DFT results

Q: What does r²SCAN+rVV10 give for S on the N site (site 1 of 2) in monoclinic Ga₅AlN₂P₄ [No. 8] (1/6 substitution)?
A: The computed widest gap near the Fermi level is 0.788 eV and the computed gap between filled and empty levels is 0.000 eV.

Task: estimate the HSE result for Au8Ge [I4/mmm] (remark: doubtful).
Answer: density of states within about 0.2 eV of the Fermi level 0.239 states/eV per atom

Q: What does GGA-PBEsol give for the (100) surface plane of tetragonal CdSn₂Te₃ [No. 139] (slab thickness = 4.4 Å)?
A: The electron affinity is 4.11 eV.

Q: What does GGA-PBEsol give for orthorhombic K₂V₂H₃FCl₄ [No. 69]?
A: The density of states within about 0.4 eV of the Fermi level is 0.480 states/eV per atom, the spin polarisation near the Fermi level is 100 %, the largest spin moment on one atom is 1.361 μB and the energy of mixing from KVF2Cl2 and KVH2Cl2 in the P4/mmm structure is 3.795 meV/atom.

Q: What does OFR2 give for a neutral Sn vacancy defect in tetragonal Y₄CSn₂ [No. 139] (35-atom simulation cell, with respect to the elemental phases) (remark: doubtful: it includes the strain energy of another functional's geometry)?
A: The formation energy is 3.75 eV.

Q: What does GGA-PBEsol give for the (100) surface plane of tetragonal Ag₂CuInS₄ [No. 82] (slab thickness = 8.4 Å)?
A: The work function is 5.25 eV.

Task: estimate the r²SCAN result for a neutral Cu vacancy defect (site 2 of 4) in orthorhombic Ag₂Cu₇Al₃ [No. 44] (supercell size: 36 atoms).
Answer: density of states within about 0.4 eV of the Fermi level 0.259 states/eV per atom

Task: estimate the r²SCAN result for tetragonal Sc₂NbPt₉ [No. 123].
Answer: density of states within about 0.4 eV of the Fermi level 0.384 states/eV per atom

Q: What does r²SCAN+rVV10 give for Hf on the Zr site in rhombohedral BaZrO₃ (barium zirconate) [No. 167] (1/6 substitution)?
A: The computed widest gap near the Fermi level is 3.810 eV and the computed gap between filled and empty levels is 3.810 eV.
When undoped BaZrO3 (cubic perovskite, Pm-3m) is measured, the band gap is 5.33 eV.

Task: estimate the r²SCAN+rVV10 result for rhombohedral Ca₆Cu₁₄MgZn₂Ag [No. 160] (remark: doubtful: it includes the strain energy of another functional's geometry).
Answer: formation energy -0.10 eV/atom

Task: estimate the r²SCAN+SOC result for Pt on the Ag site in tetragonal SrAgCuSi₂ [No. 119] (1/5 substitution) (remark: doubtful: it includes the strain energy of another functional's geometry).
Answer: substitution energy -1.77 eV

Task: estimate the BEEF-vdW result for MnAg4Pt4 [Cm] (remark: doubtful: it includes the strain energy of another functional's geometry).
Answer: formation energy -0.01 eV/atom

Task: estimate the GGA-PBEsol result for a neutral U vacancy in UWB4 [Cmmm] (24-atom cell, from the pure elements).
Answer: formation energy 4.53 eV

Q: What does r²SCAN+D4 give for a neutral Cu-on-Si antisite in BaCuSi2O6 [I4/mmm] (40-atom cell) (remark: doubtful: the moment doesn't fit the electron count, so bands are partly filled on this k-mesh)?
A: The net spin moment of the cell is 2.876 μB and the largest spin moment on one atom is 0.677 μB.

Q: What does HSE give for a neutral N vacancy (site 4 of 5) in Ga6N5As [Cm] (24-atom cell, from the pure elements) (remark: doubtful: it includes the strain energy of another functional's geometry)?
A: The formation energy is 3.37 eV.

Q: What does GGA-PBEsol give for the (001) surface of Sm3SbO3 [C2/m] (10.5 Å film)?
A: The mean distance to the nearest neighbour is 2.381 Å, the distance between the film's outermost nuclei is 8.724 Å and the shortest distance between two atoms is 2.172 Å.

Task: estimate the rVV10 result for a sheet of VPt4S3Se7 [Cm] (2 layers) (remark: doubtful).
Answer: ionization energy 5.09 eV

Q: What does r²SCAN give for the (11-20) surface plane of rhombohedral Co₄PtNi₂ [No. 160] (slab thickness = 5.1 Å)?
A: The computed band gap is 0.00 eV.

Q: What does rVV10 give for hexagonal WTe₂ (tungsten ditelluride) [No. 187]?
A: The volume is 27.0 Å³/atom.

Task: estimate the GGA-PBEsol result for monoclinic Cd₂HgZn₂S₅ [No. 8].
Answer: transverse speed of sound in a polycrystal 2.056 km/s and elastic Debye temperature 244.0 K

Task: estimate the DFT-LDA result for Cs2AgCuBr5Cl [I4mm] (remark: doubtful: it includes the strain energy of another functional's geometry).
Answer: formation energy -1.22 eV/atom

Q: What does r²SCAN give for the (001) surface plane of monoclinic Mn₂VS₄ [No. 12] (slab thickness = 10.4 Å)?
A: The density of states within about 0.2 eV of the Fermi level is 0.469 states/eV per atom, the spin polarisation near the Fermi level is 99.80 % and the largest spin moment on one atom is 4.168 μB.

Task: estimate the r²SCAN result for a thin (101)-oriented layer of Sr₃Co₂O₄Cl₂ (≈8-Å-thick layer).
Answer: net magnetic moment 0.43 μB/atom

Q: What does GGA-PBEsol give for trigonal CaZnO₂ [No. 152]?
A: The mean electron effective mass is 0.38 m_e.

Q: What does HSE give for the (100) surface plane of tetragonal Pt₂Au [No. 139] (slab thickness = 7.0 Å)?
A: The density of states within about 0.2 eV of the Fermi level is 0.717 states/eV per atom.

Task: estimate the PET-OMat-S (machine-learned potential) result for tetragonal Ni₈Sb [No. 139].
Answer: lowest optical phonon at the zone centre (negative if imaginary) 130.1 cm⁻¹

Task: estimate the HSE result for the (110) surface plane of cubic ScZrRuFe [No. 216] (slab thickness = 11.1 Å) (remark: doubtful).
Answer: work function 4.13 eV

Q: What does r²SCAN+rVV10 give for the (100) surface of CoVO4 [C2/m] (16.6 Å film)?
A: The surface energy is 1.34 J/m2.

Q: What does GGA-PBEsol give for the (001) surface plane of orthorhombic Sc₅Rh₆Ga [No. 71] (slab thickness = 20.0 Å)?
A: The computed band gap is 0.00 eV.

Task: estimate the r²SCAN result for the (110) surface plane of tetragonal Au₄Ag₄Sn [No. 139] (slab thickness = 18.9 Å).
Answer: surface energy 1.12 J/m2

Q: What does DFT-LDA give for a two-dimensional (2D) nanosheet of tetragonal TlCuS [No. 129] (2-layer stack)?
A: The electron affinity is 3.19 eV.

Task: estimate the HSE06+D3(BJ) result for neutral interstitial F in monoclinic VB₂F₈ [No. 12] (supercell size: 33 atoms) (remark: doubtful).
Answer: computed widest gap near the Fermi level 2.256 eV